Simulation summary

a CuInP2S6-type monolayer of CuLaP2Se6 (in a form with no polar shift, on the polar form's lattice) was studied in DFT (LDA) (remark: not checked against measurements), where its total energy minus that of the polar form equals 136.44 meV per 10-atom cell.
Ta(CH3)(NH)Cl* → Ta(CH3)Cl* + NH* on the N-terminated ε-TaN(10-11) surface was studied in harmonic transition-state theory on r²SCAN+rVV10//rev-vdW-DF2 (remark: the same calculation in rev-vdW-DF2 missed its lab check on barriers; the saddle has no imaginary mode on a rigid slab), where its log10(kf/s⁻¹) at 200 °C equals 1.1, its log10(kf/s⁻¹) at 300 °C equals 3.1, its log10(kf/s⁻¹) at 400 °C equals 4.5 and its log10 of the site-normalized backward rate constant in s⁻¹ at unit coverages, 300 °C equals 8.0.
Within r²SCAN on HSE06 geometries, a Fe substitutional on Si in 3C-SiC (F-43m, no. 216) (3C polytype, charge +1, spin 1/2, about D2d symmetry, nucleus: Si with 4 C at 1.88 to 1.89 Å, 5.34 Å from the atom with the most spin, mean of 4 alike) (remark: the ground state is unsure; may be spin-contaminated; the isotropic part lacks core polarization) is found to have a Si-29 contact hyperfine constant of -1.27 MHz and a ²⁹Si anisotropic hyperfine parameter b (with A∥ = a + 2b) of -0.10 MHz.
2H-WS2 (P63/mmc) containing 2.3×10²¹ cm⁻³ substitutional I_S defects (6.25% of S sites) (ordered uncharged dopants in a bulk layered crystal, r2SCAN+rVV10-optimized lattice of the undoped material, spin-orbit effects ignored) was studied in LAK on r²SCAN+rVV10 geometries (remark: not checked against measurements; the sampled k-points may miss some valleys), where its εF − εc for the undoped host with a jellium background at matched electron concentration equals 0.267 eV.
an O vacancy near the interface of nitrided SiO2 on Si0.75Ge0.25(110) strained to Si (layer: amorphous SiO2, distance from interface 1: 3.4 Å, bonded atoms: 2 Si) was studied in HISS (remark: one site in one model; shallow levels aren't counted), where its q (E_VBM ≤ EF ≤ E_CBM, Si0.75Ge0.25) equals 0.00 e.
The band of the Si-O stretch of OH bonded to Si (mixed with the bend of OH bonded to Si; motion of the slab's own bonds; 6 modes per cell) at the reacting site before the step O-H* + Mo(NMe2)4 → O-Mo(NMe2)3* + HNMe2 on (101) surface of α-cristobalite SiO2 with 4.9 Q³ silanols/nm² (lateral cell size 1.6 nm²) was studied in DFT-PBEsol (remark: such values missed their lab check in r2SCAN+rVV10), where its harmonic band position averaged over modes with intensities as weights equals 906 cm⁻¹.
Within ωB97M-V/SMD//B3LYP-D4 with 12 explicit outer waters plus a DLPNO-CCSD(T) correction found without them, the aqueous equilibrium [Cu(H2O)4]⁺ + C6H8N3O2⁻ ⇌ [Cu(C6H8N3O2)(H2O)] + 3 H2O (ligand, in any protonation state: L-histidinate) (remark: the same calculation in ωB97M-V/SMD missed its lab check; the method's mean absolute error on like measurements is 2.3 log units) is found to have a log K for binding at 25 °C of 12.6.
Within DFT (r2SCAN), Hf substituting for Ti in amorphous Ti35Al15N50 (site average) (remark: not checked against measurements; a learned potential made the glass; some hops don't start from their lowest state; sites were chosen for an easy hop of the host's atom) is found to have a barrier to jump into a neighbouring Ti vacancy of 0.68 eV.
A Ga atom (neighbours O at 1.84, 1.86, 1.87 and 1.87 Å; nearest metal Ga at 2.89 Å; 6.69 Å from the defect) at an O vacancy holding one H (charge 0; as H on metal; the missing O was bonded to 3 Ga; nearest metals Ga at 2.0 Å, Ga at 2.1 Å, Ga at 2.1 Å, Ga at 3.0 Å and Ga at 3.2 Å) in Ga2O3 (amorphous) was studied in DFT (r2SCAN) (remark: a learned potential made the glass; this form is never the stable one in HSE06), where its spin-up minus spin-down s-electron count in the atomic PAW sphere equals 0.004 electrons, its p-electron spin moment of the atom within its PAW sphere equals 0.003 electrons and its local d spin magnetization in the PAW sphere equals 0.001 electrons.
The complex formed by a Si substitutional on Y and a F substitutional on O in cubic Y2O3 (charge 0, C1 symmetry, local vibrational mode: the 2nd highest of 3) was studied in DFT (r2SCAN) (remark: its lab check passed, but had no case like this), where its ν_harm equals 755 cm⁻¹ and its harmonic frequency with the defect's ²⁸Si replaced by ³⁰Si equals 745 cm⁻¹.
Within r²SCAN+rVV10 on rev-vdW-DF2 geometries, an ordered monolayer of the alkyne C10H18 (R-C≡CH → RCC* + ½ H2, R = octyl) on pristine Ta(110) (remark: not checked against measurements; a small difference, which magnifies errors) is found to have an incremental reaction energy per added molecule (3.72 → 4.35 nm⁻², negative if exothermic) of -4.7 eV and an incremental reaction energy per added molecule (4.35 → 5.21 nm⁻², negative if exothermic) of -3.5 eV.
the reaction RuO(Cp)* → RuO* + (Cp)* on Ru(10-15) was studied in harmonic transition-state theory on optB88-vdW//rev-vdW-DF2 (remark: the same calculation in rev-vdW-DF2 missed its lab check on barriers; an adsorbate's ring lies on the surface, and has nearly left its metal; the barrier may be too low, as DFT didn't follow the whole path), where its log10(kf/s⁻¹) at 200 °C equals 10.3, its log10(kf/s⁻¹) at 300 °C equals 10.8 and its log10(kf/s⁻¹) at 400 °C equals 11.1.
aqueous Si-B bond cleavage of SiH2(OH)-BH3⁻ (boron-doped silicon cluster model) by NH2O⁻ (3 additional explicit water molecules, 1 M etchant, direct pathway without adduct formation) was studied in DLPNO-CCSD(T)/CBS//B3LYP-D4 plus ωB97M-V/SMD solvation (remark: this method missed its lab check; the change with temperature is unreliable; continuum solvation is poor at so high a charge), where its log10 of the per-bond transition state theory rate in s⁻¹ at 80 °C in 1 M etchant equals -7.7.
Within hybrid DFT (HSE06), the complex formed by a Sr substitutional on Hf and a N substitutional on O in HfZrO4 (Pc, no. 7) (polar orthorhombic phase, Hf and Zr in alternate (001) planes, charge 0, spin 1/2, on the O site with 2 Hf and 1 Zr at a mean 2.11 Å, about C1 symmetry, nucleus: O with 2 Hf at 1.99 to 2.18 Å and 1 Zr at 2.12 Å, 2.72 Å from the atom with the most spin) is found to have an isotropic part of the ¹⁷O hyperfine tensor of -6.79 MHz, an anisotropic ¹⁷O hyperfine coupling constant b (A∥ = a + 2b) of -3.31 MHz, a ¹⁷O quadrupole coupling constant of 0.95 MHz, an EFG asymmetry (Vxx − Vyy)/Vzz of 0.65, a Voronoi atomic spin population ρ of 0.018 electrons and a site-projected net spin of s character (PAW sphere) of 0.001 electrons.
the reaction CH3Br* → CH3* + Br* on Si-terminated ZrSi2(021) (axes c < a < b) was studied in RPBE//rev-vdW-DF2 (remark: not checked against measurements), where its reaction energy E_rxn, non-interacting separate adsorbates equals -2.10 eV.
Within RPBE//rev-vdW-DF2, SiH2Cl2 adsorbed on Ru/Si-terminated CsCl-type RuSi(110) precovered with 3.1 PF3 per nm² (simulation cell of 0.97 nm² in the surface plane) (remark: the same calculation in rev-vdW-DF2 missed its lab check on clean surfaces; it may split as it lands; an adsorbed state may be short-lived) is found to have a ΔΔE_ads vs. clean surface (positive = weaker binding) of 0.85 eV.